Simulation summary

1. hydroxylated monoclinic HfO2(-111), with 2.3 terminal OH and 2.3 bridging OH per nm², surface Hf atom (bonded to 6 O and H, and to C of the adsorbate; 1.6 Å below the adsorbate-free surface's top heavy atom) beside intact adsorbed ZnEt2, coverage 0.76 per nm²: PBEsol ΔSCF on r2SCAN+rVV10 geometries (remark: its lab check passed, but had no case like this; its calibration, in a metal, may not carry over; less sure for a transition metal in a compound) hafnium 4f7/2 ionisation energy referred to the adsorbate-free surface's vacuum level after calibration against a single measured line 21.04 eV
2. α-cristobalite SiO2 (101) with silanol number α_OH = 4.9 nm⁻² (single silanols), Hf atom (in Cl3H2HfO2Y; bonded to O and 3 Cl) of the adsorbed product of the step Y-O-H* + HfCl4 → Y-O-HfCl3* + HCl (earlier: YCp3 binds at O-H and loses Cp as CpH, then H2O replaces the grafted group's Cp with OH, releasing CpH (twice)), coverage 0.61 per nm²: PBEsol ΔSCF on r2SCAN+rVV10 geometries (remark: its lab check passed, but had no case like this; one OH had gained or lost an atom beforehand, which the equation doesn't show; its calibration, in a metal, may not carry over; the product may have lower forms; less sure for a transition metal in a compound) hafnium 4f7/2 ionisation energy referred to the adsorbate-free surface's vacuum level after calibration against a single measured line 22.49 eV